Calculated properties

Formula	System	Theory	Remark	Singlet–triplet gap (ES − ET) [kJ/mol]
gaseous Co(HCOO)(CO)2	-	PBE0-D3(BJ)//ωB97X-D3(BJ)	the singlet is spin-contaminated, so the true gap may be twice this	26.6
gaseous Mo(SiCl3)Cl3	-	PBE0-D3(BJ)//ωB97X-D3(BJ)	the singlet is spin-contaminated, so the true gap may be twice this	34.7
gaseous PtF6	-	r²SCAN-D4//ωB97X-D3(BJ)	the singlet is spin-contaminated, so the true gap may be twice this; strong spin-orbit coupling is left out	15.9
gaseous RhF5	-	PBE0-D3(BJ)//ωB97X-D3(BJ)	the singlet is spin-contaminated, so the true gap may be twice this	24.0
gaseous Mo(CH3CH(CH3)O)Cl3	-	ωB97M-V//ωB97X-D3(BJ)	the singlet is spin-contaminated, so the true gap may be twice this	33.9
gaseous Ru(PhEt)	PhEt: ethylbenzene	PBE0-D3(BJ)//ωB97X-V	the singlet is spin-contaminated, so the true gap may be twice this	32.8